Calculated properties

r2SCAN+rVV10 predicts that a (10$\bar{1}$1) slab of sodium hexabromorhenate (space group P$\bar{3}$1m) has a surface energy σ of 0.20 J m⁻².
r²SCAN predicts that a (21$\bar{3}$1) slab of NiPrZn (space group P$\bar{6}$2m) (no spin) has a surface energy σ of 1.18 J m⁻².
r²SCAN gives a (021) slab of Ag$_{3}$P$_{11}$ (space group Cm) (remark: may be polar) a surface energy σ of 0.52 J m⁻².
r²SCAN predicts that a (2$\bar{1}$$\bar{1}$3) slab of trigonal C$_{5}$V$_{6}$ has a surface energy σ of 2.37 J m⁻².
r²SCAN gives the (001) surface of Ba3O (space group Cmme) a surface energy σ of 0.22 J m⁻².
r²SCAN predicts that the (211) surface of SrCu9Si4 (space group I4/mcm) has a surface energy σ of 1.52 J m⁻².
r²SCAN gives the (105) surface of La3Pd4Sb4 (space group Immm) a surface energy σ of 0.80 J m⁻².
r2SCAN+rVV10 predicts that the (11-2) surface of MnAlCl6 (space group C2) has a surface energy σ of 0.19 J m⁻².
r²SCAN gives a (101) slab of Ir$_{3}$MoTi$_{4}$ (space group I4/mmm) a surface energy σ of 2.65 J m⁻².
r²SCAN predicts that a (001) slab of GePd$_{4}$Si (space group Pnma) has a surface energy σ of 1.40 J m⁻².
r²SCAN predicts that a (111) slab of Al$_{2}$CuZr (space group P4/mmm) has a surface energy σ of 1.86 J m⁻².
r²SCAN gives a (30$\bar{3}$1) slab of Cu$_{4}$Hf$_{3}$Si$_{2}$ (space group P$\bar{6}$2m) a surface energy σ of 2.25 J m⁻².
r²SCAN predicts that a (103) slab of Al$_{4}$Os$_{3}$Pt (space group P4/mmm) has a surface energy σ of 2.43 J m⁻².
r²SCAN predicts that a (114) slab of Ce$_{4}$Pd$_{3}$Sb$_{8}$ (space group P$\bar{4}$m2) has a surface energy σ of 0.85 J m⁻².
r²SCAN gives a (211) slab of cubic barium tin oxide (space group Pm$\bar{3}$m) a surface energy σ of 1.40 J m⁻².
r2SCAN+rVV10 gives a (11$\bar{2}$6) slab of InSbSeZn (space group R3m) a surface energy σ of 0.48 J m⁻².